First-principles data

crystal, symmetry, system, method, charge-state transition level (+/−) referenced to the VBM [eV], charge-state transition level (+/−) under the CBM [eV]
Ba2NH (barium hydride nitride), #166, hydrogen interstitial, DD-RSH-CAM, 2.10, 0.32